First-principles data

| compound | space group | theory | V/N [Å³ per atom] |
|---|---|---|---|
| LaNi4Co | Cmmm | DFT (PBEsol) | 14 |
| Au8Ag3 | C2/m | DFT (PBEsol) | 17 |